* Li$_{7}$TaO$_{6}$ [R3], biaxially strained by -0.5% in the (10-10) plane: PET-MAD-S 1.6+D3(BJ) (machine-learned potential) volume per atom 8.9 A^3/atom